| crystal | space group | case | functional | remark | result |
|---|---|---|---|---|---|
| NiAgCu2 | R3m | (11-20) surface, 7.9 Å film | hybrid DFT (HSE06) | - | D(E) averaged from about 0.2 eV below to about 0.2 eV above E_F 0.280 states/eV per atom; spin polarisation of the electronic states near the Fermi level -7.71 %; maximum spin magnetic moment on a single atom 1.027 μB |
| Au4Cu4Ge | I4/mmm | - | HISS | - | D(E) averaged from about 0.2 eV below to about 0.2 eV above E_F 0.222 states/eV per atom |
| CaAuIn(100) surface | Pnma | 3.6 Å thin film | v2-sregTM | doubtful | D(E) averaged from about 0.2 eV below to about 0.2 eV above E_F 0.600 states/eV per atom |
| ScTeSe4 | C2/m | two-dimensional crystal, number of layers: 1 | DFT (LDA) | - | D(E) averaged from about 0.2 eV below to about 0.2 eV above E_F 0.598 states/eV per atom |
| MoReSe4 | Pmmn | two-dimensional crystal, 2 monolayers | rVV10 | - | D(E) averaged from about 0.2 eV below to about 0.2 eV above E_F 0.490 states/eV per atom |
| W2B3(100) surface | Imm2 | 12.1 Å thin film | MS-PBEl | - | D(E) averaged from about 0.2 eV below to about 0.2 eV above E_F 0.246 states/eV per atom |
| Y4PtIn3 | - | slab cut parallel to the (110) plane, ~10 Å thick, indexed on the ordered crystal's axes | DFT-PBEsol | - | D(E) averaged from about 0.2 eV below to about 0.2 eV above E_F 0.748 states/eV per atom |
| TiVAs(100) surface | P4/nmm | 10.6 Å thin film | hybrid DFT (HSE06) | - | D(E) averaged from about 0.2 eV below to about 0.2 eV above E_F 0.385 states/eV per atom |
| MgZr2Au3 | - | slab cut parallel to the (101) plane, ~12 Å slab cut parallel to {301} of the tetragonal parent structure, with Cu occupying the outermost Au sites | hybrid DFT (HSE06) | - | D(E) averaged from about 0.2 eV below to about 0.2 eV above E_F 0.607 states/eV per atom |
| Ir4Co5(110) surface | I4/mmm | 11.0 Å thin film | optPBE-vdW | - | D(E) averaged from about 0.2 eV below to about 0.2 eV above E_F 1.631 states/eV per atom; spin polarisation of the electronic states near the Fermi level -29.33 %; maximum spin magnetic moment on a single atom 1.634 μB |
| Sc2CuS | - | slab cut parallel to the (110) plane, ~10 Å thick, indexed on the ordered crystal's axes, outermost Sc replaced by Al | hybrid DFT (HSE06) | - | D(E) averaged from about 0.2 eV below to about 0.2 eV above E_F 0.450 states/eV per atom |
| LaGa3Al(100) surface | I4mm | 9.0 Å thin film | DFT-PBEsol | - | D(E) averaged from about 0.2 eV below to about 0.2 eV above E_F 0.336 states/eV per atom |